RPBE gives the (0001) surface of hexagonal WSi2 in P6222 a RPBE molecular adsorption energy of N$_{2}$ of -0.77 eV.
RPBE gives the (210) surface of WCoP in Pnma a RPBE molecular adsorption energy of N$_{2}$ of -0.55 eV.
RPBE predicts that the (01-12) surface of Tb2SeS in R3m has a RPBE molecular adsorption energy of N$_{2}$ of -1.22 eV.
RPBE predicts that the (11-21) face of hexagonal Fe$_{2}$P has a RPBE molecular adsorption energy of N$_{2}$ of -0.51 eV.
RPBE predicts that the (100) face of Zr$_{15}$WN$_{16}$ in Im-3m has a RPBE molecular adsorption energy of N$_{2}$ of -0.93 eV.
RPBE gives the (110) face of YNi$_{4}$Si in Cmmm a RPBE molecular adsorption energy of N$_{2}$ of -1.03 eV.
RPBE gives the (0001) face of Ca$_{2}$Ir$_{3}$Ga in R-3m a RPBE molecular adsorption energy of N$_{2}$ of -0.15 eV.
RPBE predicts that the (01-12) face of LuYSeS in R3m has a RPBE molecular adsorption energy of N$_{2}$ of -0.22 eV.
RPBE predicts that the (110) face of Zr$_{3}$Ru$_{4}$Bi in Im-3m has a RPBE molecular adsorption energy of N$_{2}$ of -0.67 eV.
RPBE predicts that the (10-10) face of ScSn$_{2}$ in P6$_{2}$22 has a RPBE molecular adsorption energy of N$_{2}$ of -0.32 eV.
RPBE predicts that the (110) face of Mg$_{4}$Ni$_{4}$RuRh$_{3}$In$_{4}$ in P-43m has a RPBE molecular adsorption energy of N$_{2}$ of -0.82 eV.
RPBE gives the (001) surface of LaRu2Si in I41/amd a RPBE molecular adsorption energy of N$_{2}$ of -0.66 eV.
RPBE predicts that the (10-10) surface of CaMg4Zn in P-6m2 has a RPBE molecular adsorption energy of N$_{2}$ of -0.21 eV.
RPBE gives the (001) surface of Ta2OsB2 in Pmmn a RPBE molecular adsorption energy of N$_{2}$ of -1.00 eV.
RPBE gives the (110) surface of CeNi4Si in Cmmm a RPBE molecular adsorption energy of N$_{2}$ of -1.00 eV.
RPBE predicts that the (101) face of TbNiZn in Pnma has a RPBE molecular adsorption energy of N$_{2}$ of -0.38 eV.
RPBE gives the (111) face of YNiRh$_{2}$B in P4/mmm a RPBE molecular adsorption energy of N$_{2}$ of -0.60 eV.
RPBE gives the (100) face of Ca$_{4}$YNi$_{8}$Si$_{2}$ in I4$_{1}$/a a RPBE molecular adsorption energy of N$_{2}$ of -0.81 eV.
RPBE gives the (142) face of Mn$_{3}$Fe$_{9}$Si$_{4}$ in Amm2 a RPBE molecular adsorption energy of N$_{2}$ of -0.45 eV.
RPBE gives the (103) face of Sc$_{2}$SnO$_{2}$ in I4/mmm a RPBE molecular adsorption energy of N$_{2}$ of -0.21 eV.
RPBE predicts that the (010) face of LaTh$_{2}$GeSi$_{4}$ in Amm2 has a RPBE molecular adsorption energy of N$_{2}$ of -0.31 eV.
RPBE gives the (110) surface of ScRu2Sn in Fm-3m a RPBE molecular adsorption energy of N$_{2}$ of -1.00 eV.
RPBE gives the (001) face of NbCoAl in Cmcm a RPBE molecular adsorption energy of N$_{2}$ of -1.09 eV.
RPBE predicts that the (010) face of Lu$_{7}$ZrNiCuGe$_{6}$ in P-1 has a RPBE molecular adsorption energy of N$_{2}$ of -1.40 eV.